First-principles data

Compound	Space group	Case	Theory	Remark	Result
In2GaF5	C2/c	-	r²SCAN+rVV10	-	dNN(Ga–F) 1.85 Å; dNN(In–F) 2.31 Å
SrVO2(PO4)	P2_1/c	-	r2SCAN	-	E_above_hull 0.0 meV per atom; cohesive energy (E_coh) 5.81 eV atom⁻¹; density 3.86 g/cc
C6H10S	C2/c	-	r²SCAN+rVV10	without LO-TO splitting	highest optical phonon frequency at Γ 3206 cm^-1
Hf2ZrPt4Sb4	I-42m	-	HSE06 with spin–orbit coupling	-	intrinsic σ/τ along the a axis at 900 K 0.0021 ×10¹⁸ per Ω m s; relaxation-time-normalized electrical conductivity of the undoped crystal parallel to the c axis at 900 K 0.0020 ×10¹⁸ per Ω m s
RhPS4	P-1	-	r²SCAN and r²SCAN+rVV10	-	largest ωLO among the polar modes 656 cm^-1
KNaNdTaO5	P4/nmm	-	HSE06	-	high-frequency dielectric constant 3.11; refr. index 1.76; birefringence 0.044; normal-incidence reflectance below the band gap 0.076; electronic dipole polarizability 13.4 Å³ per formula unit
β-strontium cyanamide	-	-	r2SCAN	-	root-mean-square displacement of Sr along one axis at 0 K 0.044 Å; root-mean-square displacement of C along one axis at 0 K 0.060 Å; root-mean-square displacement of N along one axis at 0 K 0.068 Å
Cu2MnGaSe4	I-4	at T = 300 K	r2SCAN	metallic, and in good metals electrons carry most of the heat; the lattice part leaves out scattering by electrons, so may be too high	lattice thermal conductivity along the a axis within a single 100 nm grain 3.6 W m⁻¹ K⁻¹; lattice thermal conductivity along the b axis within a single 100 nm grain 3.6 W m⁻¹ K⁻¹; lattice thermal conductivity κL of an individual 100 nm crystallite along the c axis 3.5 W m⁻¹ K⁻¹